| Formula | Space group | Case | Functional | Result |
|---|---|---|---|---|
| InAlPSb | R3m | +2% uniaxial strain along [11-20] | GGA-PBE | softest optical mode frequency at q = 0 (negative if unstable) 50.96 cm-1 |
| NaSbO$_{3}$ | P4/mbm | - | MACE-MPA-0 (machine-learned potential) | softest optical mode frequency at q = 0 (negative if unstable) 83.03 cm-1 |
| Ca3ZnO4 | Pm-3m | - | GGA-PBE | softest optical mode frequency at q = 0 (negative if unstable) -168.2 cm-1; extraordinary minus ordinary refractive index 0.000 |
| YScN$_{2}$ | P3m1 | - | MACE-MPA-0 (machine-learned potential) | softest optical mode frequency at q = 0 (negative if unstable) 87.53 cm-1 |